Calculated properties

substitutional N atom in the top layer of Mo(110), off-site relaxation of N by rev-vdW-DF2 (remark: this method missed its lab check on pure metals; metastable, as the impurity lies lower away from the site) → reaction energy of N-for-Mo substitution by NH3 gas, with 3/2 H2(g) and solid Mo as by-products 0.39 eV, energy of segregation from the corresponding site 4.4 Å deep to this site (negative if favorable) -1.80 eV
Σ29 (520)[001] symmetric tilt grain boundary in CsCl-type IrAl by PBEsol + SOC + Landauer transport (remark: the same calculation in r2SCAN missed its lab check on pure metals' clean boundaries) → resistance-area product 9.86 fΩ m², average electron reflection coefficient 75.5 %, Landauer G/A 0.07659 ×10¹⁵ S/m²
monoclinic HfO2(010) between TiN(001) electrodes, O atom (bonded to 3 Hf at 2.02 to 2.09 Å; 2.5 Å from the defect's centre; 4.3 Å into the monoclinic HfO2(010) from the electrode's outer plane) at interstitial O (2.1 Å into the monoclinic HfO2(010) from the electrode's outer plane) in a stack by LAK ΔSCF on r2SCAN geometries (remark: atoms' shifts narrowly missed their lab check; one small model of the interface; the stack has a lower, rebuilt form; includes a wider rearrangement of the stack; atoms move off their sites; the oxide's binding energies are probably too high) → EB(O 1s) relative to EF, calibrated to one measured peak 530.94 eV
wurtzite AlN alloyed with Li and P at 4.17% and 4.17% of the cation sites, respectively, zero stress, one Al44Li2P2N48 special quasirandom structure (SQS) by PBEsol → stiffened longitudinal acoustic velocity along c 10.59 km/s
substitutional N at the O site in amorphous In2O3, O site, originally CN = 4 with r(O–In) = 2.06, 2.08, 2.19, 2.24 Å by HSE06 (remark: a learned potential made the glass; not checked against measurements, and a related check on crystals missed; one site in one model) → (+1/−1) defect level above the top of the valence band 1.58 eV
TiCp(NH)Cl adsorbed on N/Ti-terminated TiN(100) by RPBE//rev-vdW-DF2 (remark: the same calculation in rev-vdW-DF2 missed its lab check) → formation energy referenced to solid Ti and gas-phase CH4, HCl, NH3 and H2 3.34 eV
intermediate in the aqueous oxidation of the Si-Si bond of SiHF-Si on an edge of a ten-atom cage cut from silicon and capped with H, as on a (100) face (a cluster model of silicon) by peracetic acid, 3 further explicit waters, etchant at 1 mol/L, multistep oxidation; at this point: adduct by B3LYP-D4/C-PCM → Si–Si_LG distance (LG: leaving group) 2.366 Å, d(Si–O) of the new bond 1.993 Å, ∠(new ligand–central atom–leaving group) 82 degrees
a free-standing (110) film of 8 cation layers cut from cubic (fluorite, Fm-3m) CeO2, with 1 H2O taken up on each face per 42 Å² cell by r2SCAN+rVV10 (remark: not checked against measurements; sensitive to the arrangement of H) → relative change in interlayer spacing from the bulk value for cation layers 7 and 8 (layer 1 at the face with the higher vacuum level) -5.7 %
the sublimation 1/2 Hf2(C6H18N4Si)2(NMe2)4(s) → HfC10H30N6Si(g) (C6H18N4Si has SMILES CN(C)[Si]([N-2])(N(C)C)N(C)C), molecular crystal, space group P21/c, 2 formula units per primitive cell by r2SCAN+rVV10//rev-vdW-DF2 (remark: the same calculation in rev-vdW-DF2 missed its lab check on differences between like compounds) → static sublimation energy without vibrational contributions 318.4 kJ mol⁻¹, ΔH_sub(298 K) 314.3 kJ mol⁻¹
reaction Al(CH3CH(CH2)CH3)F2* → AlF2* + CH3CH(CH2)CH3* on Al/Rh-terminated RhAl(110) by RPBE//rev-vdW-DF2 (remark: this method puts whole depositions too far uphill) → ΔE_rxn (species adsorbed separately) 0.22 eV
amorphous InGaZnO4, O atom (neighbours Ga at 1.97 Å (which has 4 O), Ga at 1.99 Å (4 O), Ga at 2.02 Å (4 O), Zn at 2.20 Å (5 O); 2.43 Å from the defect) at an O vacancy (charge +2; the missing O was bonded to 1 Ga and 2 Zn; nearest metals Zn at 1.9 Å, Ga at 2.1 Å, Zn at 2.6 Å, Zn at 2.8 Å and Zn at 3.3 Å) by LAK ΔSCF on r2SCAN geometries (remark: not checked against measurements; a learned potential made the glass; without the cell's charged background, about 0.2 eV higher per unit of positive charge) → O 1s core-level binding energy shift relative to the O average in the defect-free film 0.89 eV
bare Ru(10-10) surface, (dimethylamino)trimethylsilane adsorbed, 0.92 nm² supercell, gas pressure 10 Pa by transition-state theory on r2SCAN+rVV10 (remark: r2SCAN+rVV10's magnetism here may be an artefact) → log10 of the equilibrium fractional coverage by the intact molecule at 250 °C, ignoring reactions 0.0